{"formula": "acid dissociation [Ga(C4H5O6)(H2O)5]²⁺ ⇌ [Ga(C4H4O6)(H2O)4]⁺ + H2O + H⁺ in water", "case": "ligand, in any protonation state: L-tartrate", "xc": "r2SCAN-D4/SMD//B3LYP-D4 with 12 explicit outer waters", "remark": "the same calculation in ωB97M-V/SMD missed its lab check; the method's mean absolute error on like measurements is 2.6 log units", "acid ionization constant (pK_a) at 25 °C": -0.9}
{"formula": "the gas-phase reaction Al(N(CH3)2)2(MeCp) → Al(cyclo[C(CH2)CHCHCHCH])(N(CH3)2) + HN(CH3)2", "xc": "r2SCAN+rVV10//PBE0-D3(BJ)", "remark": "the same calculation in ωB97M-V missed its lab check on main-group barriers; the saddle lies below the separated products", "enthalpy of activation at 298 K for a single step [kJ mol⁻¹]": 126.4}
{"formula": "cubic Laves phase Ni2Hf", "case": "r2SCAN structure", "xc": "LAK + Boltzmann transport with a constant mean free path", "remark": "the same calculation in r2SCAN missed its lab check; the mean Hall coefficient's sign depends on the scattering that is assumed", "ordinary Hall coefficient for ωcτ ≪ 1 at 295 K (RH < 0 for electrons) [×10⁻¹⁰ m³/C]": 3.81}
{"formula": "gas-phase dissociation ZnEt(OMe) → Zn(OMe) + C2H5", "xc": "CCSD(T)//ωB97X-D3(BJ)", "remark": "not checked against measurements", "bond cleavage energy at 0 K [eV]": 3.09}
{"formula": "polar o-ZrO2 co-doped on the cation sublattice with Lu (12.5%) and Ta (12.5%)", "case": "stress-free, one quasi-random Zr24Lu4Ta4O64 cell, lowest unconstrained path found for polarization reversal in 32 formula units", "xc": "r2SCAN+rVV10", "volume per cation site at the transition state [Å^3]": 34.09, "computed bandgap (at the transition state) [eV]": 4.1}
{"formula": "CH3C(CH)NCH(ads) → CH2C(CH)NCH(ads) + H(ads) on Si-terminated CoSi2(111)", "xc": "rev-vdW-DF2", "carbon-hydrogen distance in the activated complex (bond being broken) [Å]": 1.58, "TS imaginary mode frequency with a frozen slab (absolute value) [1/cm]": 843, "q_ads(TS), net Bader charge [e]": -2.12, "zero-point energy correction to the forward activation energy [eV]": -0.18}
{"formula": "surface reaction NO(ads) → N(ads) + O(ads) on Al/Sc-terminated Al3Sc(111)", "xc": "RPBE//rev-vdW-DF2", "remark": "not checked against measurements", "reaction energy at infinite separation of the adsorbed species [eV]": -3.31}
{"formula": "Si", "case": "(Ge_Si + Cr_i) complex, charge +1, spin 5/2, about C2v symmetry, nucleus: Cr with 9 Si at 2.47 to 2.76 Å and 1 Ge at 2.78 Å, part of the defect and with the most spin", "xc": "r2SCAN on HSE06 geometries", "remark": "not checked against measurements", "CQ(⁵³Cr) [MHz]": 0.12}
{"formula": "polar orthorhombic (Pca21) HfO2 with uncompensated vacancies on 3.12% of the O sites", "case": "stress-free, Hf32O62 cell, lowest unconstrained path found for polarization reversal in 32 formula units", "xc": "r2SCAN+rVV10", "volume per cation site at the transition state [Å^3]": 32.68, "computed bandgap (at the transition state) [eV]": 1.7}
{"formula": "adsorbate-free In2O3(111) in the bixbyite structure", "case": "surface In atom (bonded to 5 O, and to O of the adsorbate; 1.2 Å below the adsorbate-free surface's top heavy atom; one of 2 alike) beside reacted acetic acid (split into C2H3O2 (on In) and H (on O)), coverage 0.56 per nm²", "xc": "PBEsol ΔSCF on r2SCAN+rVV10 geometries", "remark": "other products may be lower", "In 3d5/2 BE shift from the substrate signal [eV]": 0.17}
{"formula": "the reaction Mo((CH3)3CN)2(N(CH3)2)2* → Mo((CH3)3CN)(N(CH3)2)2* + (CH3)3CN* on Mo(110) precovered with 3.4 C2H5 per nm²", "case": "1.75 nm² cell", "xc": "harmonic transition-state theory on rev-vdW-DF2", "remark": "this method missed its lab check on clean surfaces' barriers; the layer rearranges into a higher form than its reference, and a lower one may exist; may be too fast, as any rise to the separated fragments isn't counted", "log₁₀ of the forward rate constant kf (s⁻¹) at 200 °C": 6.5, "log₁₀ of the forward rate constant kf (s⁻¹) at 300 °C": 7.8, "log₁₀ of the forward rate constant kf (s⁻¹) at 400 °C": 8.6}
{"formula": "the gas-phase dissociative electron attachment e⁻ + WCl5(NH2) → WCl5⁻ + NH2", "xc": "r2SCAN-D4//ωB97X-D3(BJ)", "remark": "not checked against measurements", "thermochemical onset at 0 K [eV]": -0.74}
{"formula": "TaN", "sg": "Fm-3m", "case": "randomly placed Al atoms on Ta sites, 2.9 per 100 lattice sites, or 6% of the Ta sites", "xc": "PBEsol", "remark": "the perfect host distorts too", "crystallographic density Dx [g cm⁻³]": 14.9, "volume change relative to the perfect crystal with the same number of lattice sites (uncertainty at least 0.5 percentage points) [%]": -0.9}
{"formula": "gas-phase reaction SnH3(NH2) → SnH3 + NH2", "xc": "PBE0-D3(BJ)", "remark": "not checked against measurements", "reaction enthalpy for bond cleavage at 298 K [kJ mol⁻¹]": 299.0, "reaction entropy change at 298 K, 1 bar [J/(mol K)]": 144}
{"formula": "amorphous Al2O3 with an OH coverage of 7.2 nm⁻²", "case": "etch step *Al + *OH + HBr(g) → *Al-Br + H2O(g) (HBr turning OH into H2O), 1.11 nm² cell", "xc": "RPBE//r2SCAN+rVV10", "remark": "not checked against measurements; a higher saddle may lie on the way; a lower path may exist; one patch of a glass that a learned potential made; other bonds change too; the saddle covers only a later part of the step; the surface is metastable, as it has a lower form", "Ea from the initial state of the path [eV]": -0.04, "energy of the transition state relative to the isolated reactants [eV]": 0.12}
{"formula": "β-Si3N4(0001) with 6.0 NH2 and 6.0 NH per nm²", "case": "band of the symmetric N-H stretch of weakly hydrogen-bonded NH2 bonded to Si (2 modes per cell) at the reacting site after the step Mo(CO)6 → Mo(CO)5* + CO, 1.5 nm² cell", "xc": "r2SCAN+rVV10", "remark": "the product may have lower forms", "avg. bond length (stretching bonds) [Å]": 1.010, "Cartesian interatomic force constant along the bond [eV/Å²]": 42.3, "hydrogen-bond length from H to N or O [Å]": 2.30}
{"formula": "ScF3(100) at its fivefold site", "case": "reaction Sc* + 3 F* + 2 NH3(g) → Sc vacancy + ScF3(NH3)2(g) at a top Sc atom (originally bonded to 5 F), 1.62 nm² cell", "xc": "ωB97M-V//r2SCAN+rVV10", "remark": "not checked against measurements; the vacancy's form may be peculiar to r2SCAN+rVV10", "overall energy of reaction per atom etched [eV]": 2.90}
{"formula": "wurtzite GaN", "sg": "P63mc", "case": "Os on Ga's site, net spin 0 μB at charge +1 and 1 μB at charge 0", "xc": "DD-r2SCAN", "remark": "such values missed their lab check", "PL band width W(0 K) for hole capture by the 0 state [eV]": 0.41}
{"formula": "gas-phase EI fragmentation pathway AlF(NH2)2 + e⁻ → [AlF(NH2)]⁺ + NH2 + 2e⁻", "xc": "B2GP-PLYP-D3(BJ)//ωB97X-D3(BJ)", "remark": "not checked against measurements", "thermochemical onset at 0 K [eV]": 12.14}
{"formula": "gas-phase reaction HfCp2(OEt)2 → HfCp2(OEt) + OEt", "xc": "PBE0-D3(BJ)", "reactant Hf-O distance to the leaving group [Å]": 1.952, "total bond order to the leaving ligand (Wiberg-Mayer analysis)": 0.93, "compliance-based force constant of the bond that breaks [N/m]": 269, "Bader charge of the leaving ligand in the reactant [e]": -0.67, "De to unrelaxed fragments [kJ mol⁻¹]": 465}
{"formula": "a-InGaZnO4", "case": "Zn atom (neighbours O at 1.88, 1.98 and 2.06 Å; H at 1.71 Å; nearest metal Ga at 2.81 Å; 1.71 Å from the defect) at an O vacancy holding one H (charge +1; as H on metal; the missing O was bonded to 1 Ga and 2 Zn; nearest metals Zn at 1.9 Å, Zn at 2.1 Å, Ga at 2.1 Å, Zn at 2.8 Å and In at 3.3 Å)", "xc": "r2SCAN ΔSCF", "remark": "not checked against measurements; a learned potential made the glass; includes a lasting rearrangement of the glass; without the cell's charged background, about 0.2 eV higher per unit of positive charge", "Zn 2p BE shift vs. mean Zn BE of the defect-free film [eV]": 0.39}
{"formula": "charge-compensated Pb-doped tetragonal HfO2 (P42/nmc) with Pb on 9.38% of cation sites and vacancies on 4.69% of O sites", "case": "stress-free, one quasi-random Hf29Pb3O61 cell", "xc": "r2SCAN+rVV10", "remark": "this method missed its lab check; the tetragonal cell is distorted, and is tetragonal only on average", "mean static k value at fixed strain": 30.5, "smallest principal value of εr^S (static)": 23.2, "intermediate principal low-frequency dielectric constant at constant strain, ionic plus electronic": 27.7, "largest eigenvalue of the static dielectric tensor at fixed strain": 40.5}
{"formula": "charge-compensated Sr-doped tetragonal ZrO2 (P42/nmc) with Sr on 3.12% of cation sites and vacancies on 1.56% of O sites", "case": "stress-free, one quasi-random Zr31SrO63 cell", "xc": "HSE06 on r2SCAN+rVV10 geometries", "remark": "the same calculation in r2SCAN+rVV10 missed its lab check", "energy difference from the polar Pca2_1 phase, E − E(Pca2_1) [meV per formula unit]": 22.7}
{"formula": "AlAs", "case": "point defect Ag_Al", "xc": "r2SCAN with HSE06 band edges + a polaron self-interaction correction", "remark": "less sure for a partly filled d or f shell; may be too deep; a charge may not be stable", "ε(-/2-) − Ev [eV]": 1.34, "Ec − ε(-/2-) [eV]": 0.75}
{"formula": "amorphous SiO2 with 4.1 OH/nm²", "case": "band of the symmetric C-H stretch of CH3 bonded to Si (3 modes per cell) at the reacting site after the step O-H* + SiMe3(OEt) → O-SiMe3* + EtOH, 1.5 nm² cell", "xc": "r2SCAN+rVV10", "remark": "such values missed their lab check in r2SCAN+rVV10; one small patch, and a learned potential made the glass; the product may have lower forms", "intensity-weighted band center in the harmonic approximation [1/cm]": 3015, "anharmonicity-corrected wavenumber (Morse model) [1/cm]": 2888, "harmonic frequency with H replaced by D [1/cm]": 2167}
{"formula": "Au4Lu", "sg": "I4/m, #87", "case": "r2SCAN structure", "xc": "r2SCAN + SOC + Boltzmann transport with a constant mean free path", "remark": "the same calculation in r2SCAN missed its lab check", "295 K ordinary Hall coeff. (low field, B along a, − for electrons, + for holes) [×10⁻¹⁰ m³/C]": 3.80, "weak-field ordinary Hall constant at 295 K for a c-axis field (positive if hole-like) [×10⁻¹⁰ m³/C]": -0.272, "orientationally averaged weak-field ordinary Hall coefficient at 295 K [×10⁻¹⁰ m³/C]": 2.44}
{"formula": "hydroxylated m-HfO2(-111) slab with 2.3 singly coordinated and 2.3 bridge-bonded OH groups per nm² of surface", "case": "O atom (in Cl2HHfO; bonded to H and Hf, and to Hf of the surface) of the adsorbed product of the step O-HfCl3* + H2O → O-HfCl2(OH)* + HCl (earlier: HfCl4 binds at O-H and loses Cl as HCl), coverage 0.76 per nm²", "xc": "PBEsol ΔSCF on r2SCAN+rVV10 geometries", "remark": "its lab check passed, but had no case like this; the product may have lower forms", "binding energy Eb of the oxygen 1s level with respect to the vacuum level of the surface without adsorbates (calibrated to one measured line) [eV]": 536.90, "O 1s BE shift from the substrate signal [eV]": 1.55}
{"formula": "gaseous ZrCl2(O2CH)", "case": "name: dichloro(formato)zirconium", "xc": "ωB97M-V//ωB97X-D3(BJ)", "remark": "not checked against measurements", "adiabatic IE [eV]": 7.08}
{"formula": "Si-Si bond scission (Si cluster model: Si(SiH3)2(OH)-SiH3, etchant: 2 × HF, solvent: water)", "case": "3 further explicit waters, etchant at 1 mol/L, its parts already together, associative path", "xc": "ωB97M-V/SMD//B3LYP-D4", "remark": "this method missed its lab check", "electronic energy of the entrance-channel complex relative to the separated-reactant asymptote [kJ mol⁻¹]": -31.7, "ΔEel(separated reactants → TS1, Si–F formation + 3 H transfers) [kJ mol⁻¹]": 10.0, "Eel(INT1, adduct) − Eel(separated reactants) [kJ mol⁻¹]": -1.2, "electronic energy of the second transition state (Si–Si bond breaking) with respect to the isolated reactants [kJ mol⁻¹]": 44.2, "electronic energy of the post-cleavage intermediate Int2 (new ligand on the central atom) relative to the separated-reactant asymptote [kJ mol⁻¹]": 42.0, "E_rel of TS3 (2 H transfers, electronic energy, zero at isolated reactants) [kJ mol⁻¹]": 44.7}
{"formula": "the gas-phase dissociative electron attachment e⁻ + Zn(CH2tBu)Cl → ZnCl + CH2tBu⁻", "xc": "B2GP-PLYP-D3(BJ)//ωB97X-D3(BJ)", "remark": "not checked against measurements", "thermochemical onset at 0 K [eV]": 3.04}
{"formula": "reaction CH2CCH* → CH2C* + CH* on Si/Ti-terminated C54-TiSi2(131) (axes a < b < c)", "xc": "rev-vdW-DF2", "remark": "a much lower path may exist", "transition-state C–C bond length for the bond being broken [Å]": 1.79, "TS imaginary mode frequency with a frozen slab (absolute value) [1/cm]": 231, "q_ads(TS), net Bader charge [e]": -2.26, "zero-point energy correction to the forward activation energy [eV]": -0.06}
{"formula": "amorphous MoO3 with 4.1 OH/nm² (model of the native oxide on Mo)", "case": "full inhibitor layer of ethanol (bound by EtOH + OH* → C2H5O* + H2O), 1.46 nm² cell, 3.4 molecules per nm²", "xc": "r2SCAN+rVV10", "remark": "one patch of a glass that a learned potential made", "mean d(O-Mo) of the bonds to the surface [Å]": 1.92, "mean Bader (QTAIM) charge of a molecule's largest adsorbed fragment [e]": -0.40, "change in cell dipole moment relative to the uninhibited surface, positive with the positive end outward [e Å]": 0.89}